First-principles data

Task: estimate the HSE06 result for the CsTaB2O6 (100) surface in #31 (top layer O, then O and B, from the bulk band edges).
Answer: ionization energy 8.80 eV

Q: What does HSE06 give for the γ-YDS (010) surface (top layer O, then O and Y, from the bulk band edges)?
A: The ionization energy is 8.01 eV.

Task: estimate the HSE06 result for the anti-bixbyite trizinc dinitride (110) surface (top layer Zn2N, then Zn2N2, from the bulk band edges).
Answer: ionization energy 4.40 eV

Q: What does r2SCAN+U give for the spinel zinc manganese oxide (110) surface (top layer a half-occupied layer of Zn, then 2 O, from the bulk band edges)?
A: The ionization energy is 5.04 eV.

Q: What does r2SCAN give for the Bi3NbO7 (001) surface in #2 (top layer a half-occupied layer of Bi, then O, from the bulk band edges)?
A: The ionization energy is 6.70 eV.

Q: What does r2SCAN+rVV10 give for the SbSiTe3 (0001) surface in #148 (top layer 3 Te, then Si, from the bulk band edges)?
A: The ionization energy is 4.72 eV.

Q: What does HSE06 give for the Ba3Sc4O9 (01-12) surface in #148 (top layer BaO, then O, from the bulk band edges)?
A: The ionization energy is 4.92 eV.

Q: What does r2SCAN+rVV10 give for the C12H8Hg2I4N6 (111) surface in #2 (top layer I (out of C2N2I), then I, from the bulk band edges)?
A: The ionization energy is 6.85 eV.

Task: estimate the HSE06 result for the Ag2MgF8 (011) surface in #14 (top layer F, then F (out of AgF), Ag (out of AgF), F and F, from the bulk band edges).
Answer: ionization energy 11.12 eV

Q: What does r2SCAN give for the K3AuSn4 (010) surface in #59 (top layer K, then Sn, from the bulk band edges) (remark: The ionisation energy lies outside the usual range, so it may be wrong)?
A: The ionization energy is 1.70 eV.

Q: What does r2SCAN give for the SrAlSiH (10-10) surface in #156 (top layer Sr, then Si, from the bulk band edges)?
A: The ionization energy is 2.28 eV.

Task: estimate the HSE06 result for the bixbyite holmia (110) surface (top layer HoO2, then O, 2 Ho, O, HoO2 and Ho4O6, from the bulk band edges) (remark: 4f levels left out).
Answer: ionization energy 6.04 eV